compound  space group  system  method  remark  result
ScHf6TaGe16  C2  (130) surface  r²SCAN  on the HfTaGe6 side of (130), next to Hf and Ta  energy of H2's fragments side by side in r2SCAN -0.43 eV
DyPaO4  I41/a  (211) surface  r²SCAN  4f levels left out  ionization potential 5.96 eV